First-principles data

crystal & symmetry & system & functional & result \\
\hline
W2MoS4Se2 & - & two-dimensional structure, +3% in-plane biaxial strain & DFT-PBEsol & mean nearest-neighbor separation 2.441 Å; thickness between the outermost atoms 3.232 Å; shortest center-to-vertex distance in the W coordination polyhedron 2.410 Å; longest W–X distance (X = first-shell neighbor) 2.536 Å \\
SnSi2Ge3 & I-4m2 & +3% (001) biaxial strain, out-of-plane dimension fixed & DFT-PBEsol & mean nearest-neighbor separation 2.502 Å; shortest center-to-vertex distance in the Ge coordination polyhedron 2.473 Å; longest Ge–X distance (X = first-shell neighbor) 2.636 Å \\
ordered Hf0.5Zr0.5Se2 & Pc & in the HfVSe4 lattice & DFT-PBEsol & mean nearest-neighbor separation 2.551 Å; average Zr-site bond length (6 nearest neighbors) 2.681 Å \\
alpha-germanium selenide & Pnma & -2.4% (100) biaxial strain, out-of-plane dimension fixed & rev-vdW-DF2 & mean nearest-neighbor separation 2.586 Å; shortest center-to-vertex distance in the Se coordination polyhedron 2.586 Å; longest Se–X distance (X = first-shell neighbor) 2.594 Å \\